First-principles data

HSE06 run on ScIn3AlN5 (Imm2), +1% biaxial strain in the (001) plane finished: longest N bond length in the first coordination shell = 2.159 angstrom, lattice strain Δd/d0 of the (001) planes = -1.464 %
r2SCAN run on YSc4GaN6 (P2/m), +3% strain applied along the [100] axis finished: longest N bond length in the first coordination shell = 2.457 angstrom, strain averaged over the two transverse directions = -0.535 %
HSE06 run on Sr5N2Se2 (C2/m), at 2 GPa finished: longest N bond length in the first coordination shell = 2.763 angstrom, relative change in volume ΔV/V0 = -3.973 %
r2SCAN+D3(BJ) run on C4H5N2O3P (P21/c), pressure: 2 GPa finished: longest N bond length in the first coordination shell = 1.342 angstrom, relative change in volume ΔV/V0 = -11.97 %
HSE06 run on La4N2O3 (C2/m), +0.8% biaxial strain in the (001) plane finished: longest N bond length in the first coordination shell = 2.369 angstrom, lattice strain Δd/d0 of the (001) planes = -0.830 %
r2SCAN+D3(BJ) run on C4H5N3O5 (P-1), -3.6% biaxial strain in the (001) plane finished: longest N bond length in the first coordination shell = 1.352 angstrom
HSE06 run on Th4N2Bi2SO (C222), under biaxial strain of +1.5% in the (100) plane finished: longest N bond length in the first coordination shell = 2.476 angstrom, lattice strain Δd/d0 of the (100) planes = -0.848 %
r2SCAN+D3(BJ) run on C4H4TlI3N2 (P-1), +0.75% uniaxial strain along [010] finished: longest N bond length in the first coordination shell = 1.333 angstrom
r2SCAN+D3(BJ) run on C18H10Cl2N2O4 (P21/c), pressure: 3 GPa finished: longest N bond length in the first coordination shell = 1.084 angstrom, relative change in volume ΔV/V0 = -11.42 %
rVV10 run on C48H26N20 (P-1), pressure: 1.5 GPa finished: longest N bond length in the first coordination shell = 1.384 angstrom, relative change in volume ΔV/V0 = -7.382 %
r2SCAN run on Nb4WCr3N4 (Amm2) finished: longest N bond length in the first coordination shell = 2.344 angstrom
r2SCAN run on ordered Ga0.5Al1.5NAs (Cm), under biaxial strain of -1.5% in the (010) plane finished: longest N bond length in the first coordination shell = 2.034 angstrom, lattice strain Δd/d0 of the (010) planes = 0.991 %
r2SCAN run on Ta2W3C2N3 (Amm2) finished: longest N bond length in the first coordination shell = 2.243 angstrom
r2SCAN run on LaHfNO2 (Pmma) finished: longest N bond length in the first coordination shell = 2.048 angstrom
r2SCAN run on InB3NP3 (Pm), at 12 GPa finished: longest N bond length in the first coordination shell = 1.559 angstrom, relative change in volume ΔV/V0 = -13.30 %
HSE06+D3 run on C10H14MgN4O8 (P-1), pressure: 3 GPa finished: longest N bond length in the first coordination shell = 1.324 angstrom, relative change in volume ΔV/V0 = -11.11 %
r2SCAN run on Ta3N5 (Cmcm), -0.5% biaxial strain in the (100) plane finished: longest N bond length in the first coordination shell = 2.259 angstrom, lattice strain Δd/d0 of the (100) planes = 0.466 %
r2SCAN run on beta-NaFeO2-type ZnGeN2 finished: longest N bond length in the first coordination shell = 2.047 angstrom
r2SCAN+D3(BJ) run on C4H3Cl2NS (P21/c), at 6 GPa finished: longest N bond length in the first coordination shell = 1.363 angstrom, relative change in volume ΔV/V0 = -21.09 %
HSE06+D3 run on C12H10Cl2HgN2O4 (P-1), pressure: 0.5 GPa finished: longest N bond length in the first coordination shell = 1.333 angstrom, relative change in volume ΔV/V0 = -4.176 %
r2SCAN run on ordered W0.6Mo0.4N (Cm), under biaxial strain of +0.5% in the (001) plane finished: longest N bond length in the first coordination shell = 2.253 angstrom, lattice strain Δd/d0 of the (001) planes = -0.434 %
r2SCAN+rVV10 run on C18H4I4N4S4 (P-1), pressure: 2 GPa finished: longest N bond length in the first coordination shell = 1.364 angstrom, relative change in volume ΔV/V0 = -10.44 %
r2SCAN+D3(BJ) run on C12H14Cl4N4O2Pt (P-1), pressure: 4.5 GPa finished: longest N bond length in the first coordination shell = 1.027 angstrom, relative change in volume ΔV/V0 = -15.04 %
PBEsol run on LaMn2Si2N (Cmmm), -0.5% uniaxial strain along [100] finished: longest N bond length in the first coordination shell = 1.971 angstrom, strain averaged over the two transverse directions = 0.097 %